Calculated properties

[r2SCAN+rVV10] tetragonal P42/nmc phase of ZrO2 with 6.25% of its cations replaced by La, one adjacent cation plane after another along the c axis of the polar phase, and 1.56% of its O atoms removed for charge neutrality, σ = 0, Zr30La2O63 supercell: mean q_B(La) = 2.14 e, mean q_B(Zr) = 2.69 e, mean q_B(O) = -1.35 e
[r2SCAN+rVV10] La,Si-codoped polar orthorhombic (Pca2_1) Hf0.5Zr0.5O2 with La on 6.25% and Si on 3.12% of the cation sites and compensating vacancies on 1.56% of the O sites, stress-free, Zr15Hf14La2SiO63 SQS supercell, one configuration: mean q_B(La) = 2.15 e, mean q_B(Hf) = 2.72 e, mean q_B(Zr) = 2.69 e, mean q_B(Si) = 3.28 e, mean q_B(O) = -1.37 e
[r2SCAN+rVV10] charge-compensated La-doped tetragonal Hf0.5Zr0.5O2 (P42/nmc) with La on 6.25% of cation sites and vacancies on 1.56% of O sites, polar-phase (111) in-plane lattice, ε_∥ = 0%, this phase in its lowest-energy epitaxial orientation, single quasirandom Hf15Zr15La2O63 supercell (remark: the tetragonal cell is distorted, and is tetragonal only on average): mean q_B(La) = 2.15 e, mean q_B(Hf) = 2.73 e, mean q_B(Zr) = 2.69 e, mean q_B(O) = -1.36 e
[r2SCAN+rVV10] lanthanum–germanium co-doped tetragonal ZrO2 (P42/nmc), on 12.5% and 6.25% of cation sites respectively, with 3.12% of O sites vacant as compensation, stress-free, Zr26La4Ge2O62 SQS supercell, one configuration (remark: the tetragonal cell is distorted, and is tetragonal only on average): mean q_B(La) = 2.15 e, mean q_B(Zr) = 2.69 e, mean q_B(Ge) = 2.49 e, mean q_B(O) = -1.34 e
[r2SCAN+rVV10] monoclinic (P21/c) ZrO2 with La on 12.5% of the cation sites and compensating vacancies on 3.12% of the O sites, with the dopants filling adjacent cation planes in turn, normal to the polar phase's a axis, σ = 0, Zr28La4O62 supercell: mean q_B(La) = 2.14 e, mean q_B(Zr) = 2.67 e, mean q_B(O) = -1.34 e